First-principles data

r2SCAN + T-matrix and Boltzmann transport run on diamond (carbon), La_C, neutral, 1 unpaired electron (remark: this method missed its lab check; leaves out scattering by the defect's spin or reorientation; rough, as its electronic state depends on the k-points; the force constants are rough) finished: lattice contribution to the thermal conductivity at 300 K with 1 × 10¹⁷ defects per cm³ = 2310 W m-1 K-1, lattice thermal conductivity at 300 K for a defect concentration of 1 × 10¹⁸ cm⁻³ = 2110 W m-1 K-1, lattice heat conductivity for 1 × 10¹⁹ defects per cubic centimeter at 300 K = 1290 W m-1 K-1, phonon thermal conductivity at 300 K and a defect density of 1 × 10²⁰ cm⁻³ = 359 W m-1 K-1